Simulation summary

Calculations on the reaction [C4H10O3P]* + Ru(dmbd)(CO)3 → [C4H10O3P]Ru(dmbd)(CO)2* + CO (Ru(dmbd)(CO)3 = tricarbonyl(2,3-dimethylbutadiene)ruthenium) at a full inhibitor layer of butylphosphonic acid (bound by BuPO3H2 + OH* → PC4H10O3* + H2O; 3.4 per nm²), less one molecule per cell, on amorphous SiO2 with 4.1 OH per 100 Å² of surface (1.45 nm² surface unit cell, gas-phase pressure of 10 Pa) with transition-state theory on r2SCAN+rVV10 (remark: not checked against measurements; a higher saddle may lie on the way; an unconfirmed saddle; one patch of a glass that a learned potential made; the reference layer relaxed to a lower form; the slab has a lower form; with estimated vibrations) yield a log10 of net reaction events per site per second at 150 °C, disregarding competing reactions of -12.5, a log10 of net reaction events per site per second at 250 °C, disregarding competing reactions of -10.4 and a log10 of net reaction events per site per second at 350 °C, disregarding competing reactions of -8.9. With transition-state theory on optB88-vdW//r2SCAN+rVV10, we obtain for the reaction SiMe3(NEt2) → C7H18NSi* + H* (by C-H scission; SiMe3(NEt2) = (diethylamino)trimethylsilane) on clean tungsten (110) surface (1.13 nm² surface unit cell, gas-phase pressure of 10 Pa) (remark: r2SCAN+rVV10 missed its lab check on sticking probabilities; assumes that the H is carried off) a log10 of net reaction events per site per second at 150 °C, disregarding competing reactions of 3.3, a log10 of net reaction events per site per second at 250 °C, disregarding competing reactions of 2.1, a log10 of net reaction events per site per second at 350 °C, disregarding competing reactions of 1.3 and a log10 of net reaction events per site per second at 450 °C, disregarding competing reactions of 0.7.